First-principles data

the gas-phase dissociative electron attachment e⁻ + Si(NMe2)2 → Si(NMe2)⁻ + NMe2 was studied in r2SCAN-D4//ωB97X-D3(BJ) (remark: not checked against measurements; a ground state's spin is unsure), where its thermochemical threshold energy at 0 K equals 2.96 eV.
the gas-phase reaction GeH4 → GeH2 + H2 was studied in ωB97M-V//PBE0-D3(BJ) (remark: this method missed its lab check), where its activation enthalpy at 298 K (one step) equals 208.0 kJ/mol, its Gibbs energy of activation at 298 K and 1 bar (one step) equals 201 kJ/mol, its Gibbs energy of activation at 500 K and 1 bar (one step) equals 197 kJ/mol and its Gibbs energy of activation at 700 K and 1 bar (one step) equals 193 kJ/mol.
diffusion of subsurface B toward the Si-terminated tetragonal MoSi2(112) surface (initial state: most stable subsurface site down to 2.15 Å, final state: most stable surface site, 1.2 B atoms nm⁻²) was studied in BEEF-vdW + harmonic transition-state theory on rescaled rev-vdW-DF2 geometries and vibrations (remark: not checked against measurements), where its log10 of the rate constant in s⁻¹ (200 °C) equals 3.3, its log10 of the rate constant in s⁻¹ (300 °C) equals 5.0 and its log10 of the rate constant in s⁻¹ (400 °C) equals 6.2.
the gas-phase reaction BiH3 + H2O → BiH2(OH) + H2 was studied in PBE0-D3(BJ) (remark: not checked against measurements; the barrier from the reactants' complex may be much higher), where its activation enthalpy at 298 K (one step, from separated reactants) equals 146.0 kJ/mol and its activation entropy at 298 K and 1 bar (one step, from separated reactants) equals -130 J/(mol K).
HfCl4 adsorbed on a full inhibitor layer of benzoic acid (bound by PhCOOH + NH2* → C7H5O2* + NH3; 4.3 per nm²), less one molecule per cell, on amorphous Si3N4 surface with 4.3 NH2 nm⁻² and 4.3 NH nm⁻² (1.16 nm² surface unit cell, gas-phase pressure of 10 Pa) was studied in transition-state theory on optB88-vdW//r2SCAN+rVV10 (remark: not checked against measurements; one patch of a glass that a learned potential made; the slab has a lower form; with estimated vibrations), where its log10 of the equilibrium fractional coverage by the intact molecule, ignoring reactions (250 °C) equals -6.1.
gaseous Fe(CO)3(OH2)⁺ (quartet, cation of: aquatricarbonyliron) was studied in r2SCAN-D4//ωB97X-D3(BJ) (remark: a ground state's spin is unsure), where its electronic energy of the doublet relative to the quartet equals -0.18 eV.
Within ωB97M-V without VV10//ωB97X-D3(BJ), gaseous SBr (name: sulfur monobromide) (remark: not checked against measurements) is found to have a mean static electronic polarizability of 6.49 Å³.
An O atom (of a hydroxyl; neighbours Zn at 1.97 Å (which has 4 O), In at 2.15 Å (5 O); H at 0.970 Å; 0.97 Å from the defect) at interstitial H (charge +1; as a hydroxyl; nearest metals Zn at 2.5 Å, In at 2.5 Å, Zn at 2.8 Å, In at 2.8 Å and Zn at 2.8 Å) in amorphous In-Ga-Zn oxide (In:Ga:Zn = 1:3:6) was studied in LAK ΔSCF on r2SCAN geometries (remark: a learned potential made the glass; without the cell's charged background, about 0.2 eV higher per unit of positive charge), where its core-level O 1s binding-energy shift (relative to its element's mean in the defect-free film) equals 0.99 eV.
(ethylcyclopentadienyl)(pyrrolyl)ruthenium adsorbed on hydroxylated m-ZrO2(-111) surface (4.5 bridging OH/nm²) (supercell area of 1.33 nm²) was studied in optB88-vdW//r2SCAN+rVV10 (remark: not checked against measurements), where its molecular adsorption energy (negative if bound) equals -1.71 eV.
Within ωB97M-V/SMD//B3LYP-D4, Si-N bond scission by aqueous NH3 in Si(NHSiH3)2F-NHSiH3 (a model cluster for Si3N4) (with 3 extra explicit water molecules and 1 M etchant, via an associative route) (remark: this method missed its lab check; the change with temperature is unreliable; ωB97M-V's Si-N barriers are far below those from measured etch rates) is found to have a Gibbs energy barrier at 80 °C (largest rise from the reactants or any minimum reached first) of 86.1 kJ/mol and a log10 of the Eyring rate per bond in s⁻¹ (80 °C, 1 mol/L of etchant) of 0.1.
Within DD-PBE0, vacant O site in amorphous Ga–Zn oxide (Ga:Zn = 1:5) (number of atoms: 150, sample index: 7) (remark: a learned potential made the glass; not checked against measurements; corrected for the glass's own relaxation) is found to have a long-range migration barrier from the deepest site (charge +2) of 1.49 eV.
Within r2SCAN, a Si dangling bond (backed by one Ge, one O and one Si) with added H near the interface of HfO2/SiO2 on Si0.5Ge0.5(001) strained to Si (0.6 Å into the Si0.5Ge0.5 from interface 1, the upper (001) face of Si0.5Ge0.5 against SiO2) (remark: one site in one model; this method missed its lab check) is found to have a Si-H bond length (charge state 0) of 1.479 Å, a harmonic Si-H stretch wavenumber (charge state 0) of 2227 cm-1, an anharmonic Si-H stretch wavenumber (charge state 0) of 2157 cm-1, a harmonic Si-D stretch wavenumber (charge state 0) of 1603 cm-1 and an anharmonic Si-D stretch wavenumber (charge state 0) of 1566 cm-1.
Within r2SCAN, an O atom (neighbours In at 2.07 Å (which has 5 O), In at 2.18 Å (4 O), In at 2.25 Å (5 O), In at 2.44 Å (6 O); 3.7 Å from the defect) at interstitial H (charge -1; as H on metal; nearest metals In at 1.7 Å, Zn at 3.2 Å, Ga at 3.4 Å, Ga at 3.7 Å and Zn at 3.8 Å) in amorphous InGaZnO4 of low density (4.75 g/cm³) (remark: not checked against measurements; a learned potential made the glass; usually not the lowest form at this charge; without the cell's charged background, about 0.2 eV higher per unit of positive charge; with the core hole its sign may differ) is found to have an initial-state O 1s binding-energy shift (relative to its element's mean in the defect-free film) of -0.21 eV and an initial-state O 1s binding-energy shift (relative to the same atom without the defect) of -0.40 eV.
An O vacancy (charge +1; the missing O was bonded to 2 In and 1 Zn; nearest metals Zn at 2.0 Å, In at 2.0 Å, In at 2.0 Å, In at 3.6 Å and Zn at 3.6 Å) in amorphous In-Zn oxide (In:Zn = 2:1) was studied in LAK on r2SCAN geometries (remark: not checked against measurements; a learned potential made the glass; the structure isn't a minimum in HSE06; it may ionize in a larger cell; this form is never the stable one in HSE06), where its standard deviation of the whole ESR pattern from In, Ga and H hyperfine splittings equals 435.6 mT, its standard deviation of the whole ESR pattern from In, Ga and H hyperfine splittings (without the nucleus that adds most) equals 15.8 mT and its participation ratio of the spin (as a share of a cell of about 170 atoms) equals 0.037.
Within ωB97M-V//ωB97X-D3(BJ), the gas-phase electron-impact dissociative ionization e + IrF3(NH2) → IrF2(NH2)⁺ + F + 2e (remark: not checked against measurements) is found to have a thermochemical threshold energy at 0 K of 12.61 eV.
Within scalar-relativistic Hartree-Fock, a pair of neutral B and Cs atoms in vacuum (lowest-energy spin-unrestricted solution found) (remark: unlike r2SCAN's) is found to have a net number of unpaired spins (0.3 Å apart) of 2, a net number of unpaired spins (0.6 Å apart) of 4 and a net number of unpaired spins (0.7 Å apart) of 2.
A Zn atom (bonded to 4 O at 1.89 to 2.08 Å) in amorphous In-Ga-Zn oxide (In:Ga:Zn = 2:1:1) (defect-free, quenched sample 7) was studied in r2SCAN with semicore states (remark: such values missed their lab check; a learned potential made the glass), where its quadrupole coupling C_Q of ⁶⁷Zn equals -26.0 MHz.
asymmetric CSL boundary of fcc Rh with an O interstitial, Σ75, 52.2°, (3 -4 0)/(2 -11 10) (site 3 of 164, sorted from most to least stable with an ML potential, 0.92 solute atoms nm⁻²) was studied in r2SCAN + Landauer transport (remark: this method missed its lab check on pure metals' clean boundaries), where its specific resistance added to the clean boundary's equals 0.002 fΩ m², its specific resistance equals 0.416 fΩ m², its mean electron reflection probability (incident from the (3 -4 0) grain) equals 49.5 %, its mean electron reflection probability (incident from the (2 -11 10) grain) equals 48.9 % and its Landauer conductance per area equals 1.183 ×10¹⁵ S/m².
HCHO(ads) → HCO(ads) + H(ads) on Si-terminated PtSi(011) (axes b < a < c) was studied in r2SCAN+rVV10//rev-vdW-DF2 (remark: the same calculation in rev-vdW-DF2 missed its lab check), where its activation barrier from the adsorbed reactant equals 1.48 eV and its energy of the transition state relative to the gas-phase reactant equals -0.87 eV.
Within optB88-vdW//rev-vdW-DF2, an adlayer of atomic Sc on Sc/Si-terminated ScSi(010) (axes c < a < b) (1.16 nm² cell) (remark: not checked against measurements; the program warned about an electronic state) is found to have a mean formation energy per adsorbate (10.3 per nm², against Sc(s)) of 0.23 eV.
wurtzite AlN with Sr replacing Al at the 180° domain wall on (10-10) (zigzag inversion domain boundary (IDB*), charge state q = -1, one defect per 93 Å² of wall) was studied in PBEsol on r2SCAN+rVV10 geometries (remark: not checked against measurements; uncorrected for its images' field, which can attract the wall), where its size of its energy difference between the two domains equals 0.000 eV.
Within rev-vdW-DF2, dissociation of adsorbed CH3CH2CH2CH2 into CH3CH2CH2CH* and H* on Si-terminated CoSi2(111) (remark: this method missed its lab check) is found to have an activation barrier from the adsorbed reactant of 0.59 eV.
Within r2SCAN, tetragonal (P42/nmc) Hf0.5Zr0.5O2 with Mg on 3.12% of the cation sites and compensating vacancies on 1.56% of the O sites (clamped to the polar phase's (111) plane at +2% biaxial strain, in its own lowest orientation, one quasi-random Zr16Hf15MgO63 cell) (remark: the same calculation in r2SCAN+rVV10 missed its lab check; the tetragonal cell is distorted, and is tetragonal only on average) is found to have an energy relative to the polar Pca21 film of 14.1 meV per formula unit.
the gas-phase reaction Te(OiPr)2 → Te(OH)(OiPr) + propene was studied in transition-state theory on ωB97M-V//PBE0-D3(BJ) (remark: not checked against measurements), where its log10 of the high-pressure rate constant in s⁻¹ (200 °C) equals -12.6, its log10 of the high-pressure rate constant in s⁻¹ (300 °C) equals -7.9 and its log10 of the high-pressure rate constant in s⁻¹ (400 °C) equals -4.6.
Within r2SCAN, an O atom (neighbours In at 2.09 Å (which has 6 O), In at 2.09 Å (4 O), In at 2.10 Å (6 O); 2.4 Å from the defect) at interstitial H (charge -1; as H on metal; nearest metals Ga at 1.7 Å, Ga at 1.8 Å, In at 2.7 Å, Zn at 3.0 Å and Ga at 3.3 Å) in amorphous InGaZnO_x (In/Ga/Zn molar ratio 2/1/2) (remark: such values missed their lab check; a learned potential made the glass; usually not the lowest form at this charge) is found to have a quadrupole coupling C_Q of ¹⁷O of 5.51 MHz and a field-gradient asymmetry η of 0.55.
A freestanding [100]-oriented nanowire, 0.43 nm in diameter, of Ir (Fm-3m) (periodic cell containing 4 atoms) was studied in RPBE on rescaled r2SCAN geometries, where its largest atomic magnetic moment equals 1.01 μB and its net sum of the atomic magnetic moments (per 4-atom cell) equals 4.04 μB.
perovskite SrTiO3 with 1 Hf for Ti in 4 formula units ((001) film at -3% biaxial strain, space group P4, pseudocubic axes a ≤ b, single domain at 0 K and fixed strain) was studied in r2SCAN+rVV10 with PBEsol's Born charges and ε∞ (remark: this method missed its lab check; for one orientation of the dopants; the cell is polar, so this may be a frozen ferroelectric's response; omits the quantum motion that keeps real SrTiO3 non-polar), where its mean static permittivity equals 54.1, its static permittivity normal to the film equals 39.4, its static permittivity along a equals 61.4, its static permittivity along b equals 61.4 and its static permittivity along c equals 39.4.
Within harmonic transition-state theory on r2SCAN+rVV10//rev-vdW-DF2, the reaction AlCl3* → AlCl2* + Cl* on Al-terminated θ-CuAl2(001) (remark: the same calculation in rev-vdW-DF2 missed its lab check on barriers) is found to have a log10 of the forward rate constant in s⁻¹ (200 °C) of 9.4, a log10 of the forward rate constant in s⁻¹ (300 °C) of 10.0, a log10 of the forward rate constant in s⁻¹ (400 °C) of 10.5, a log10 of the backward rate constant in s⁻¹ (300 °C, per site at unit coverages) of 10.2 and a log10 of the reaction probability per collision from the gas (300 °C) of 0.0.
Within HSE06, a N_F center in CaF2 (Fm-3m) is found to have a zero phonon line (hole capture at charge -1) of 5.73 eV, a relaxation energy (hole capture at charge -1) of 1.70 eV, a mean phonon energy (hole capture at charge -1) of 44 meV, a lower bound on the Huang Rhys factor (hole capture at charge -1) of 38.5, a classical barrier to nonradiative capture (hole capture at charge -1) of 2.38 eV and an emission peak if radiative (hole capture at charge -1) of 4.03 eV.
The reaction Ru(tmm)(CO)3 → C7H5O3Ru* + H* (by C-H scission; Ru(tmm)(CO)3 = tricarbonyl(trimethylenemethane)ruthenium) at a full inhibitor layer of thiophene (bound by thiophene → C4H4S*; 2.5 per nm²) on bare Ru(0001) (1.57 nm² cell) was studied in r2SCAN+rVV10 (remark: not checked against measurements), where its transition-state energy (relative to the separated reactants) equals 0.32 eV, its activation barrier (from the adsorbed state) equals 1.18 eV, its shift of the transition-state energy by the inhibitor (inhibited less uninhibited surface, each at its best site) equals 3.95 eV and its reaction energy (from the separated reactants to the adsorbed products) equals -0.14 eV.
Within r2SCAN ΔSCF, an In atom (with a share of the trapped electrons; neighbours O at 2.13, 2.21 and 2.46 Å; nearest metal Ga at 2.89 Å; 3.28 Å from the defect) at interstitial H (charge -1; as a hydroxyl; nearest metals Ga at 2.4 Å, Zn at 2.6 Å, In at 2.7 Å, Ga at 2.8 Å and In at 2.9 Å) in amorphous In-Ga-Zn oxide (In:Ga:Zn = 3:2:1) (remark: not checked against measurements; a learned potential made the glass; it may ionize in a larger cell; metals trap two of the electrons, and in HSE06 such forms are almost never as stable as charge +1; without the cell's charged background, about 0.2 eV higher per unit of positive charge) is found to have a core-level In 3d binding-energy shift (relative to its element's mean in the defect-free film) of -0.36 eV.
monoclinic (P21/c) ZrO2 with Pr on 6.25% of the cation sites and compensating vacancies on 1.56% of the O sites (stress-free, one quasi-random Zr30Pr2O63 cell) was studied in r2SCAN (remark: not checked against measurements), where its mean optical permittivity equals 4.81.